DFT results

We ran transition-state theory on rev-vdW-DF2//r2SCAN+rVV10 on the reaction O-H* + Ru(C6H6)(chd) → O-Ru(C6H6)(chd·H)* (Ru(C6H6)(chd) = (benzene)(1,3-cyclohexadiene)ruthenium) at a full inhibitor layer of (dimethylamino)trimethylsilane (bound by SiMe3(NMe2) + H* → SiC3H9* + C2H7N; 2.8 per nm²), less one molecule per cell, on amorphous SiO2 with 4.1×10¹⁴ OH/cm² (1.45 nm² cell, gas at 10 Pa) (remark: not checked against measurements; an unconfirmed saddle; one patch of a glass that a learned potential made; the product can fall back, so it assumes a further step that takes 1 s; the slab has a lower form; with estimated vibrations) and found that its log10 of the net rate per site in s⁻¹, ignoring competing reactions (150 °C) is -18.5, its log10 of the net rate per site in s⁻¹, ignoring competing reactions (250 °C) is -17.9 and its log10 of the net rate per site in s⁻¹, ignoring competing reactions (350 °C) is -17.4.

When an In atom (bonded to 5 O at 2.07 to 2.27 Å) in amorphous InGaZnO4 of low density (5.53 g/cm³) (defect-free, quenched sample 8) is calculated with r2SCAN (remark: such values missed their lab check, which had only other elements; a learned potential made the glass), the quadrupole coupling C_Q of ¹¹⁵In is 168 MHz and the field-gradient asymmetry η is 0.76.

When (tert-butylimido)tris(dimethylamido)tantalum adsorbed on a full inhibitor layer of (dimethylamino)trimethylsilane (bound by SiMe3(NMe2) → SiC5H14N* + ½ H2; 1.9 per nm²), less one molecule per cell, on clean (0001) facet of Ru (1.57 nm² cell, gas at 10 Pa) is calculated with transition-state theory on optB88-vdW//r2SCAN+rVV10 (remark: not checked against measurements; with estimated vibrations), the log10 of the equilibrium fractional coverage by the intact molecule, ignoring reactions (250 °C) is -0.3.